Simulation summary

Bi₂STeBr₂ (P3m1) was studied in rVV10, where its lowest zone-center optical phonon frequency (negative if imaginary) equals 20.60 cm^-1.

Within r²SCAN, γ-Sr₂GeSe₄ (-1.5% biaxial strain in the (001) plane) is found to have a lowest zone-center optical phonon frequency (negative if imaginary) of 41.06 cm^-1, a mean electronic dielectric constant ε∞ of 5.501 and a polarization-averaged long-wavelength refractive index of 2.345.

Be₂CuAlTe₄ (I4̄2m) (at 3 GPa) was studied in PBEsol, where its lowest zone-center optical phonon frequency (negative if imaginary) equals 71.53 cm^-1, its mean electronic dielectric constant ε∞ equals 8.719 and its polarization-averaged long-wavelength refractive index equals 2.953.

Within PBEsol, tetragonal perovskite BaPbO₃ (+1% biaxial strain in the (100) plane) is found to have a lowest zone-center optical phonon frequency (negative if imaginary) of -62.23 cm^-1.